First-principles data

At the PBEsol level, wurtzite AlN alloyed with Mg and Hf at 16.7% and 16.7% of the cation sites, respectively ((0001)-oriented film at 0% biaxial strain, single Al32Mg8Hf8N48 special quasirandom structure, lowest unconstrained polarization-switching path found for 48 formula units) (remark: not checked against measurements) shows an energy barrier to polarisation reversal, ΔEb of 63.0 meV per formula unit. At the LDA level, Pca2₁ Hf0.5Zr0.5O2 with 6.25% Mg on cation sites, compensated by vacancies on 3.12% of O sites (uniform switching through the tetragonal structure, (111) film, ε_biax = 0%, one quasirandom Hf15Zr15Mg2O62 cell) (remark: not checked against measurements; the tetragonal structure is distorted) shows an energy barrier to polarisation reversal, ΔEb of 26.9 meV per formula unit, a reaction energy of polarization switching, E_final − E_initial, without dopant rearrangement of 6.3 meV per formula unit and a half of the polarisation reversal 2P_s along the c-axis of 47.6 μC/cm2. At the r2SCAN level, wurtzite GaN with Zn on 25% of the cation sites and W on 8.33% of the cation sites (stress-free, one quasi-random Ga32Zn12W4N48 cell, uniform polarization reversal through the layered hexagonal structure) (remark: not checked against measurements; an electronic state is unsure; a structure has almost no gap, so the k-mesh may be too coarse) shows an energy barrier to polarisation reversal, ΔEb of 347.5 meV per formula unit and a reaction energy of polarization switching, E_final − E_initial, without dopant rearrangement of 14.8 meV per formula unit. According to r2SCAN, wurtzite Al0.67Sc0.33N with Zn on 4.17% of the cation sites and O on 4.17% of the anion sites (stress-free, one quasi-random Al30Sc16Zn2N46O2 cell, lowest unconstrained path found for polarization reversal in 48 formula units) (remark: not checked against measurements) has an energy barrier to polarisation reversal, ΔEb of 62.9 meV per formula unit. At the PBEsol level, polar orthorhombic (Pca21) Hf0.5Zr0.5O2 with La on 6.25% of the cation sites and P on 6.25% of the cation sites (stress-free, one SQS (Hf14Zr14La2P2O64), homogeneous switching, polar layers become spacers and spacers become polar) (remark: not checked against measurements; the polar phase is strongly distorted; a more distorted form of the stress-free polar phase is lower) shows an energy barrier to polarisation reversal, ΔEb of 32.1 meV per formula unit, a reaction energy of polarization switching, E_final − E_initial, without dopant rearrangement of 14.1 meV per formula unit and a half of the polarisation reversal 2P_s along the c-axis of 42.6 μC/cm2. According to HSE06 on r2SCAN+rVV10 geometries, wurtzite Al0.67Sc0.33N with Ca on 2.08% of the cation sites and Si on 2.08% of the cation sites (stress-free, one quasi-random Al30Sc16SiCaN48 cell, lowest unconstrained path found for polarization reversal in 48 formula units) (remark: not checked against measurements) has an energy barrier to polarisation reversal, ΔEb of 67.6 meV per formula unit. According to LDA, Pca2₁ ZrO2 with 3.12% Be on cation sites, compensated by vacancies on 1.56% of O sites ((001) film, -2% biaxial strain, Zr31BeO63 SQS cell, homogeneous polarization switching with polar and spacer layers interchanged) (remark: not checked against measurements) has an energy barrier to polarisation reversal, ΔEb of 15.3 meV per formula unit, a reaction energy of polarization switching, E_final − E_initial, without dopant rearrangement of -12.6 meV per formula unit and a half of the polarisation reversal 2P_s along the c-axis of 52.9 μC/cm2. At the HSE06 on r2SCAN+rVV10 geometries level, Pca2₁ Hf0.5Zr0.5O2 with 6.25% Lu on cation sites, compensated by vacancies on 1.56% of O sites ((001) film, +2% biaxial strain, Hf15Zr15Lu2O63 SQS cell, homogeneous polarization switching via Pbcm with O crossing the cation planes) (remark: not checked against measurements) shows an energy barrier to polarisation reversal, ΔEb of 191.7 meV per formula unit. According to r2SCAN, Pca2₁ Hf0.5Zr0.5O2 with 3.12% Zn on cation sites, compensated by vacancies on 1.56% of O sites ((001) film, +2% biaxial strain, Zr16Hf15ZnO63 SQS cell, homogeneous polarization switching via Pbcm with O crossing the cation planes) (remark: not checked against measurements) has an energy barrier to polarisation reversal, ΔEb of 167.4 meV per formula unit, a reaction energy of polarization switching, E_final − E_initial, without dopant rearrangement of 0.8 meV per formula unit and a half of the polarisation reversal 2P_s along the c-axis of 71.7 μC/cm2. At the r2SCAN+rVV10 level, polar orthorhombic ZrO2 with Ce substituting for 6.25% of the cations ((111)-oriented film at +1% biaxial strain, single Zr30Ce2O64 special quasirandom structure, lowest unconstrained polarization-switching path found for 32 formula units) (remark: not checked against measurements; its saddle is one of uniform reversal) shows an energy barrier to polarisation reversal, ΔEb of 27.3 meV per formula unit. According to HSE06 on r2SCAN+rVV10 geometries, polar orthorhombic Hf0.5Zr0.5O2 with Ti substituting for 12.5% of the cations ((001) film, -2% biaxial strain, Hf14Zr14Ti4O64 SQS cell, homogeneous polarization switching with polar and spacer layers interchanged) (remark: not checked against measurements) has an energy barrier to polarisation reversal, ΔEb of 64.3 meV per formula unit. According to r2SCAN+rVV10, Pca2₁ HfO2 with 12.5% Tb on cation sites, compensated by vacancies on 3.12% of O sites (fully relaxed, one Hf28Tb4O62 SQS, uniform switching through the tetragonal P4_2/nmc structure) (remark: not checked against measurements) has an energy barrier to polarisation reversal, ΔEb of 42.1 meV per formula unit, a reaction energy of polarization switching, E_final − E_initial, without dopant rearrangement of 38.5 meV per formula unit and a half of the polarisation reversal 2P_s along the c-axis of 37.2 μC/cm2.